DFT results

TaO (Pm-3m), (110) surface, 12.8 Å film / HSE06 / average DOS within approximately ±0.2 eV of the Fermi level 0.306 states/eV per atom
LaSiZr (P4/nmm, #129) / r2SCAN / length of lattice vector a 4.330 Å / cell parameter along the c axis 8.038 Å
NaSe (P6_3/mmc, #194) / SevenNet-0 (machine-learned potential) / bulk modulus 20 GPa
ordered Pt5In0.5Ga2.5 (P2/m, #10) / GAM / average DOS within approximately ±0.4 eV of the Fermi level 0.334 states/eV per atom / E_mix (ref. Pt5Ga3 and Pt5In3, both Pbam) 25.56 meV atom⁻¹
CaCu4O6Sr (Pmm2, #25) / vdW-DF2 (remark: doubtful: it includes the strain energy of another functional's geometry) / formation enthalpy -1.6 eV per atom
Co2IrRhZr4 (Amm2, #38) / HSE06 / average DOS within approximately ±0.4 eV of the Fermi level 0.357 states/eV per atom / E_mix (ref. Zr2IrCo and Zr2RhCo, both Cmcm) -0.535 meV atom⁻¹
MnAuO3 (P21/m), neutral H interstitial, 30-atom cell, from the pure elements / rMS-RPBEl (remark: not the ground state; doubtful: it includes the strain energy of another functional's geometry) / E_form 0.0 eV
Al3Cu3Pt4(11-20) slab (P3m1, #156), slab thickness = 8.3 Å / HSEsol / theoretical band-gap energy 0.0 eV